{"compound": "surface reaction TaBr(a) → Ta(a) + Br(a) over Al-terminated Al3Ta(110) precovered by Ta at 17.9 per nm²", "system": "simulation cell of 1.4 nm² in the surface plane", "method": "RPBE//rev-vdW-DF2", "E_TS − E_IS, with the adsorbed reactant as initial state [eV]": 0.03, "E_a,rev (from separately adsorbed products) [eV]": 0.30, "ΔΔE_TS (covered − clean, each vs. gas phase) [eV]": -2.80}
{"compound": "*HI → *H + *I on Ir(111), I precoverage 5.8 atoms/nm²", "system": "simulation cell of 1.03 nm² in the surface plane", "method": "rev-vdW-DF2", "remark": "this method missed its lab check on clean surfaces' barriers", "E_TS − E_IS, with the adsorbed reactant as initial state [eV]": 0.14, "E_a,rev (from separately adsorbed products) [eV]": 1.05}
{"compound": "the reaction HCOOH* → COOH* + H* on Ru(0001) precovered with 2.9 PF3 per nm²", "system": "1.02 nm² cell", "method": "RPBE//rev-vdW-DF2", "E_TS − E_IS, with the adsorbed reactant as initial state [eV]": 0.72, "E_a,rev (from separately adsorbed products) [eV]": 1.12, "ΔΔE_TS (covered − clean, each vs. gas phase) [eV]": 0.15}
{"compound": "Rh(acac)(CO)2_ad → Rh(CH3C(O)CHC(CH2)O)(CO)2_ad + H_ad on rhodium (211) bearing 5.6 preadsorbed CH3 per nm²", "system": "1.78 nm² cell, acac: acetylacetonate", "method": "r2SCAN+rVV10//rev-vdW-DF2", "remark": "the same calculation in rev-vdW-DF2 missed its lab check on clean surfaces' barriers; the slab's lower magnetic state isn't used", "E_TS − E_IS, with the adsorbed reactant as initial state [eV]": 0.44, "transition-state energy referenced to the vapor-phase reactant [eV]": -2.53}
{"compound": "reaction AlCl3* → AlCl2* + Cl* on Al-terminated RuAl(100) precovered with 1.9 chd per nm²", "system": "1.61 nm² cell, chd: 1,3-cyclohexadiene", "method": "r2SCAN+rVV10//rev-vdW-DF2", "remark": "the same calculation in rev-vdW-DF2 missed its lab check on clean surfaces' barriers; the saddle has no imaginary mode on a rigid slab", "E_TS − E_IS, with the adsorbed reactant as initial state [eV]": 0.75, "transition-state energy referenced to the vapor-phase reactant [eV]": -2.09}
{"compound": "the reaction Co(EtCp)2* → Co(cyclo[C(CHCH3)CHCHCHCH])(EtCp)* + H* on Si-terminated CoSi2(111) precovered with 2.7 N(CH3)2 per nm²", "system": "1.49 nm² cell", "method": "RPBE//rev-vdW-DF2", "remark": "the reactant is unbound in this method, so this means little", "E_TS − E_IS, with the adsorbed reactant as initial state [eV]": 1.19}
{"compound": "Si3H8* → SiH3SiH2* + SiH3* on the (100) face of CoSi, Co/Si-terminated, with 4.3 PF3 nm⁻² preadsorbed", "system": "simulation cell of 1.17 nm² in the surface plane", "method": "r2SCAN+rVV10//rev-vdW-DF2", "remark": "the same calculation in rev-vdW-DF2 missed its lab check on clean surfaces' barriers; only an estimate, as no saddle converged; the slab's lower magnetic state isn't used", "E_TS − E_IS, with the adsorbed reactant as initial state [eV]": 1.43, "E_a,rev (from separately adsorbed products) [eV]": 2.43, "transition-state energy referenced to the vapor-phase reactant [eV]": 0.05, "ΔΔE_TS (covered − clean, each vs. gas phase) [eV]": 3.57}
{"compound": "reaction Al(acac)I2* → Al(acac)I* + I* on Al/Cu-terminated η2-CuAl(001) (axes b < c < a)", "system": "acac: acetylacetonate", "method": "RPBE//rev-vdW-DF2", "E_TS − E_IS, with the adsorbed reactant as initial state [eV]": 0.08, "transition-state energy referenced to the vapor-phase reactant [eV]": -0.32}
{"compound": "reaction Ni(iPr-amd)2* → Ni(iPr-amd)* + iPr-amd* on Al-terminated NiAl(100)", "system": "iPr-amd: N,N'-diisopropylacetamidinate", "method": "rev-vdW-DF2", "remark": "this method missed its lab check; an adsorbed state has a lower form, perhaps behind a barrier; the path may rise further; only an estimate, as no saddle converged", "E_TS − E_IS, with the adsorbed reactant as initial state [eV]": 0.35}
{"compound": "reaction Ti(N(CH3)2)3(Cp)* → Ti(N(CH3)2)2(Cp)* + N(CH3)2* on Si-terminated C54-TiSi2(111) precovered with 2.8 (Cp) per nm²", "system": "simulation cell of 1.82 nm² in the surface plane", "method": "rev-vdW-DF2", "remark": "this method missed its lab check on clean surfaces' barriers", "E_TS − E_IS, with the adsorbed reactant as initial state [eV]": 1.40, "transition-state energy referenced to the vapor-phase reactant [eV]": 0.71}
{"compound": "RhCl(CO)2* dissociation to Rh(CO)2* and Cl* on the Al/Rh-terminated RhAl(110) surface with 15.8 preadsorbed Rh atoms per nm²", "system": "simulation cell of 1.01 nm² in the surface plane", "method": "RPBE//rev-vdW-DF2", "remark": "the surface itself rearranges", "E_TS − E_IS, with the adsorbed reactant as initial state [eV]": 0.28}
{"compound": "SiH3CH3* → SiH2CH3* + H* on Ni/Si-terminated NiSi(111) with 0.6 iPr-dad per nm²", "system": "1.54 nm² cell, iPr-dad: 1,4-diisopropyl-1,4-diazabutadiene", "method": "RPBE//rev-vdW-DF2", "remark": "an adsorbed state may be short-lived; the saddle is mainly another motion than the bond's breaking; the reactant is unbound in this method, so this means little", "E_TS − E_IS, with the adsorbed reactant as initial state [eV]": 0.35}
{"compound": "N(CH3)2 ligand loss, Mo((CH3)3CN)2(N(CH3)2)2* → Mo((CH3)3CN)2(N(CH3)2)* + N(CH3)2*, on the (110) surface of molybdenum carrying 5.7 preadsorbed CH3 per nm²", "system": "simulation cell of 1.75 nm² in the surface plane", "method": "r2SCAN+rVV10//rev-vdW-DF2", "remark": "the same calculation in rev-vdW-DF2 missed its lab check on clean surfaces' barriers; the saddle has no imaginary mode on a rigid slab; getting through the layer probably has a higher barrier", "E_TS − E_IS, with the adsorbed reactant as initial state [eV]": 0.21, "transition-state energy referenced to the vapor-phase reactant [eV]": -0.78}
{"compound": "elementary step CCHCHC(O)CCHCHC* + * → CCHCHCCCHCHC* + O* on Pt(111)", "method": "rev-vdW-DF2", "remark": "this method missed its lab check", "E_TS − E_IS, with the adsorbed reactant as initial state [eV]": 1.38}
{"compound": "Si2Cl6* → 2 SiCl3* on Si-terminated NiSi2(111) with 5.2 CO/nm² preadsorbed", "system": "simulation cell of 1.15 nm² in the surface plane", "method": "r2SCAN+rVV10//rev-vdW-DF2", "remark": "the same calculation in rev-vdW-DF2 missed its lab check on clean surfaces' barriers; only an estimate, as no saddle converged", "E_TS − E_IS, with the adsorbed reactant as initial state [eV]": 1.23, "transition-state energy referenced to the vapor-phase reactant [eV]": 0.58}
{"compound": "the reaction C2H6* → C2H5* + H* on Al/Cu-terminated θ-CuAl2(101)", "method": "r2SCAN+rVV10//rev-vdW-DF2", "remark": "the same calculation in rev-vdW-DF2 missed its lab check", "E_TS − E_IS, with the adsorbed reactant as initial state [eV]": 1.46, "transition-state energy referenced to the vapor-phase reactant [eV]": 1.26}
{"compound": "surface reaction cyclo[CH2CH2CHCHCH](ads) → CpH(ads) + H(ads) on Mo5Si3(110) with Si termination", "method": "RPBE//rev-vdW-DF2", "E_TS − E_IS, with the adsorbed reactant as initial state [eV]": 0.69}
{"compound": "reaction Ni(Me-amd)2* → Ni(Me-amd)* + Me-amd* on Ni(111)", "system": "Me-amd: N,N'-dimethylacetamidinate", "method": "r2SCAN+rVV10//rev-vdW-DF2", "remark": "the same calculation in rev-vdW-DF2 missed its lab check; the barrier may be too low, as DFT didn't follow the whole path", "E_TS − E_IS, with the adsorbed reactant as initial state [eV]": 0.78, "transition-state energy referenced to the vapor-phase reactant [eV]": -3.03}
{"compound": "reaction Hf(N(CH3)2)2(NH3)(Cp)* → Hf(N(CH3)2)2(NH2)(Cp)* + H* on Hf/N-terminated HfN(100)", "method": "rev-vdW-DF2", "remark": "this method missed its lab check; the barrier may be too low, as DFT didn't follow the whole path", "E_TS − E_IS, with the adsorbed reactant as initial state [eV]": 0.89}
{"compound": "the reaction NH2* → NH* + H* on Si-terminated tetragonal MoSi2(112) precovered with 16.9 Si per nm²", "system": "1.24 nm² cell", "method": "rev-vdW-DF2", "remark": "this method missed its lab check on clean surfaces' barriers; the surface itself rearranges; the layer rearranges into a lower form than its reference; the layer has a lower arrangement that the search missed; counts from the reactant's rearranged layer", "E_TS − E_IS, with the adsorbed reactant as initial state [eV]": 1.21}
{"compound": "reaction Zr(cyclo[C(CH2)CHCHCHCH])* → Zr* + cyclo[C(CH2)CHCHCHCH]* on Al-terminated D023-ZrAl3(110)", "method": "optB88-vdW//rev-vdW-DF2", "remark": "the same calculation in rev-vdW-DF2 missed its lab check; a much lower path may exist", "E_TS − E_IS, with the adsorbed reactant as initial state [eV]": 2.48}
{"compound": "SiCl4* → SiCl3* + Cl* step on Ni-terminated δ-Ni2Si(100), indexed with b < a < c, at an Si precoverage of 13.4 nm⁻²", "system": "simulation cell of 1.05 nm² in the surface plane", "method": "RPBE//rev-vdW-DF2", "remark": "the saddle is mainly another motion than the bond's breaking; the reactant is unbound in this method, so this means little", "E_TS − E_IS, with the adsorbed reactant as initial state [eV]": 0.80}
{"compound": "reaction AlH(CH3)2* → Al(CH3)2* + H* on Al-terminated γ-TiAl(110) precovered with 17.5 Al per nm²", "system": "simulation cell of 1.37 nm² in the surface plane", "method": "rev-vdW-DF2", "remark": "this method missed its lab check on clean surfaces' barriers; an adsorbed state may be short-lived", "E_TS − E_IS, with the adsorbed reactant as initial state [eV]": 0.54, "E_a,rev (from separately adsorbed products) [eV]": 0.23}
{"compound": "the reaction Zr(CH3O)* → Zr* + CH3O* on Si-terminated ZrSi2(021) (axes c < a < b)", "method": "RPBE//rev-vdW-DF2", "remark": "a much lower path may exist", "E_TS − E_IS, with the adsorbed reactant as initial state [eV]": 1.94}